Calculated properties

Hf₂Pt₃ (I4/mmm, No. 139) was studied in DFT (PBEsol), where its density of electronic states g(E) within roughly 0.2 eV on either side of the Fermi level equals 0.457 states/eV per atom. Within r²SCAN+D3(BJ), CdZn₃S₄ (112̄0) (R3m, No. 160) (9.6 Å slab) is found to have an electron affinity (EA) of 3.64 eV. Within MN15-L, the Sn(Si) defect (site 1 of 3) in Mg₉Si₅ (P6₃/m, No. 176) (1 out of 10) (remark: doubtful: the average over energy may be far from the value at the Fermi level itself, and can even change the other way) is found to have a density of electronic states g(E) within roughly 0.4 eV on either side of the Fermi level of 0.053 states/eV per atom. Nb2AlC MAX phase (P63/mmc) was studied in r2SCAN meta-GGA, where its density of electronic states g(E) within roughly 0.4 eV on either side of the Fermi level equals 0.339 states/eV per atom. Mg₄La₄Zn₃CdIn₄ (P4̄3m, No. 215) was studied in PET-MAD-S 1.6 (machine-learned potential), where its cell volume per atom equals 24.5 Å^3/atom. MgLa3In12 (P4/mmm) was studied in r2SCAN meta-GGA, where its density of electronic states g(E) within roughly 0.4 eV on either side of the Fermi level equals 0.409 states/eV per atom. Within r2SCAN meta-GGA, MgSc₂Zn (Fm3̄m, No. 225) is found to have a cell parameter a of 6.904 angstrom, a density of 3.626 g/cm3, an avg. NN distance rNN of 2.989 angstrom and a minimum nearest-neighbour distance of 2.989 angstrom. Within r2SCAN meta-GGA, the Hf(Sc) defect in ScRh₂Pt (P4/mmm, No. 123) (1 out of 8) is found to have a cell parameter a of 3.947 angstrom, a lattice parameter c of 3.880 angstrom, a mean dopant-site bond length (CN = 12) of 2.774 angstrom and a volume change per atom of 0.207 %. Within HSE06 hybrid DFT, the Cᵢ⁰ defect in Co₃Ni₄Cu (P2/m, No. 10) (32-atom supercell, elemental reference states) (remark: doubtful: it includes the strain energy of another functional's geometry) is found to have an E_f of 1.23 eV. The Zn(Cu) defect in YCuF₆ (R3̄, No. 148) (1 out of 4) was studied in r2SCAN meta-GGA, where its total spin moment per cell equals 7 μB and its largest single-site spin moment (m_max) equals 1.267 μB. Within DFT-LDA, IrRhCoAl₃ (P4mm, No. 99) is found to have a net magnetic moment μ of 0.00 μB/atom. Within HSE06 hybrid DFT, PtCu₂ (112̄0) (P3̄m1, No. 164) (8.0 Å slab) (remark: doubtful: it includes the strain energy of another functional's geometry) is found to have a γ_surf of 1.85 J m-2. Within DFT-LDA, Sn2SiGeS4Se4 (P-1) (remark: doubtful: it includes the strain energy of another functional's geometry) is found to have a ΔHf of -0.39 eV per atom. Within DFT (PBEsol), Mn₂ZnC (112̄0) (R3̄m, No. 166) (7.0 Å slab) is found to have a density of electronic states g(E) within roughly 0.2 eV on either side of the Fermi level of 0.567 states/eV per atom, a spin polarization near EF of -18.27 % and a largest single-site spin moment (m_max) of 2.464 μB. The Gd(La) defect in La₂Cu₂O₅ (Pbam, No. 55) (1 out of 8) was studied in r2SCAN meta-GGA, where its spin polarization near EF equals 14.51 % and its largest single-site spin moment (m_max) equals 6.927 μB. Sc₃AgAl₃Ge₂ (101̄0) (P6̄2m, No. 189) (17.5 Å slab) was studied in DFT (PBEsol), where its calculated band-gap energy equals 0.00 eV. RhAuSn₂ (112̄0) (P3̄m1, No. 164) (10.4 Å slab) was studied in DFT-LDA, where its density of electronic states g(E) within roughly 0.2 eV on either side of the Fermi level equals 0.494 states/eV per atom. The Bi(Cu) defect (site 2 of 2) in permingeatite (Cu₃SbSe₄) (1 out of 24) was studied in WC (remark: doubtful: it includes the strain energy of another functional's geometry), where its substitutional energy equals 0.51 eV. The Sr(Ir)⁰ defect in Sr₂CeIrO₆ (P2₁/c, No. 14) (periodic cell with 40 atoms) was studied in DFT (PBEsol), where its mean outward NN displacement Δr around the defect equals 0.321 angstrom and its maximum displacement of a host atom from its unrelaxed position equals 0.502 angstrom. The Pt(Cu) defect in CsCu₃O₂ (P3̄m1, No. 164) (5.56% Pt doping) was studied in SCAN+rVV10 (remark: doubtful), where its total spin moment per cell equals 0.999 μB. Sc₂ZrAlC (P4/mmm, No. 123) was studied in MS1, where its density of electronic states g(E) within roughly 0.4 eV on either side of the Fermi level equals 0.383 states/eV per atom. Hf6FeAs2 (P-62m) was studied in r²SCAN+rVV10, where its ΔHf equals -0.65 eV per atom. Zr2TiN2 (C2/m) was studied in DFT-LDA (remark: doubtful: it includes the strain energy of another functional's geometry), where its ΔHf equals -1.82 eV per atom. Within MS-B86bl, the V(Co)⁰ defect in TaCo₂Al₅ (I4/mmm, No. 139) (periodic cell with 40 atoms) is found to have a density of electronic states g(E) within roughly 0.4 eV on either side of the Fermi level of 0.292 states/eV per atom. The V(Ba)⁰ defect in BaRh₂B₂ (I4/mmm, No. 139) (25-atom supercell, elemental reference states) was studied in BLYP (remark: doubtful: it includes the strain energy of another functional's geometry), where its E_f equals 1.66 eV. The V(Si)⁰ defect in Zr₂Cr₃Si (P6₃/mmc, No. 194) (36-atom supercell, elemental reference states) was studied in HSE06 hybrid DFT (remark: doubtful: it includes the strain energy of another functional's geometry), where its E_f equals 5.12 eV. A neutral In-on-P antisite (site 4 of 4) in In6NP4As (P3m1) (36-atom cell, from the pure elements) was studied in optB88-vdW (remark: doubtful: it includes the strain energy of another functional's geometry), where its E_f equals 2.44 eV. Within HSE06 hybrid DFT, CoAl₃ (112̄0) (P3̄m1, No. 164) (8.4 Å slab) is found to have a density of electronic states g(E) within roughly 0.2 eV on either side of the Fermi level of 0.303 states/eV per atom, a spin polarization near EF of -2.03 % and a largest single-site spin moment (m_max) of 1.699 μB. Within PBEsol+DMFT, the (010) surface of TiW3 (Immm) (4.4 Å film) is found to have a largest long-lived d-shell local moment in the paramagnetic state of 0.196 μB, a largest instantaneous d-shell magnetic moment of 1.604 μB and a quasiparticle mass enhancement of 1.065. Within DFT (PBEsol), Nb4MoGe3 (I4/mcm) is found to have a cell volume per atom of 16.0 Å^3/atom. The W(Al) defect in Ti₂AlC MAX phase (1 out of 8) was studied in DFT (PBEsol), where its density of electronic states g(E) within roughly 0.4 eV on either side of the Fermi level equals 0.562 states/eV per atom. Sc₂SnO₂ (I4/mmm, No. 139) was studied in r2SCAN meta-GGA, where its density of electronic states g(E) within roughly 0.4 eV on either side of the Fermi level equals 0.142 states/eV per atom.